DFT results

According to MS-PBEl, Ru₃Si₂ (space group P-3m1, trigonal) has an E_f of -0.28 eV per atom.
According to r2SCAN, CrFePt2Pd2Cu2 (space group C222) (remark: not the ground state) has an E_f of -0.23 eV per atom.
According to r2SCAN, W2OF8 (space group C2/m) (remark: doubtful: it includes the strain energy of another functional's geometry) has an E_f of -2.65 eV per atom.
According to r2SCAN+SOC, KTlPdClBr₃ (space group Pm, monoclinic) has an E_f of -1.17 eV per atom.
According to PBEsol, ZrPtZn (space group P-62m, hexagonal) has an E_f of -0.83 eV per atom.
At the PBEsol level, Ge₂SeTe (space group R-3m, rhombohedral) shows an E_f of -0.16 eV per atom.
At the r2SCAN level, Cs₃K₂AgSb₂ (space group R-3m, rhombohedral) shows an E_f of -0.56 eV per atom.
According to r2SCAN, WV₂N (space group C2/m, monoclinic) has an E_f of -0.63 eV per atom.
At the WC level, Cd₅Se₃Te₂ (space group Immm, orthorhombic) shows an E_f of -0.39 eV per atom.
According to r2SCAN, Sn₂ZnSSe₂ (space group P3m1, trigonal) has an E_f of -0.47 eV per atom.
Experiment gives Ni2Si (Pnma) a formation enthalpy of -33.5 kcal/mol, or -0.484 eV/atom (298 K, listed as formation energy). At the LDA level, Ni₂Si (space group Pmmn, orthorhombic) (remark: doubtful: it includes the strain energy of another functional's geometry) shows an E_f of -0.53 eV per atom.
According to PBEsol, CsCuTe (space group P-6m2) has an E_f of -0.56 eV per atom.